{"compound": "PtPd₆Au₂ (100) surface", "space_group": "C2/m, No. 12", "system": "12.5 Å film", "method": "LDA", "density of states within about 0.2 eV of the Fermi energy [states/eV per atom]": 1.673}
{"compound": "Y₂ZnIn (110) surface", "space_group": "P4/mmm, No. 123", "system": "12.7 Å film", "method": "LDA", "density of states within about 0.2 eV of the Fermi energy [states/eV per atom]": 1.005}
{"compound": "BaMg3", "space_group": "P63/mmc", "system": "(0001) surface, 10.7 Å film", "method": "LDA", "density of states within about 0.2 eV of the Fermi energy [states/eV per atom]": 1.036}
{"compound": "CaAg₂Zn₂ (100) surface", "space_group": "I4/mmm, No. 139", "system": "6.2 Å film", "method": "HSE", "density of states within about 0.2 eV of the Fermi energy [states/eV per atom]": 0.347}
{"compound": "LaHf₂Ir₂", "space_group": "I4/mmm, No. 139", "method": "r2SCAN+SOC", "density of states within about 0.2 eV of the Fermi energy [states/eV per atom]": 0.853}
{"compound": "In₅As₂Sb₃ (112̄0) surface", "space_group": "R3̄m, No. 166", "system": "4.1 Å film", "method": "LDA", "density of states within about 0.2 eV of the Fermi energy [states/eV per atom]": 0.289}
{"compound": "wolframite-type FeMoO4", "space_group": "P2/c", "system": "(001) surface, 9.8 Å film", "method": "GGA-PBEsol", "density of states within about 0.2 eV of the Fermi energy [states/eV per atom]": 0.395, "electron spin polarization in an energy window around E_F [%]": -99.95, "maximum atom-resolved spin moment [μB]": 3.445}
{"compound": "La₃Al₂Sn₂", "space_group": "Immm, No. 71", "method": "GGA-PBEsol", "density of states within about 0.2 eV of the Fermi energy [states/eV per atom]": 0.952}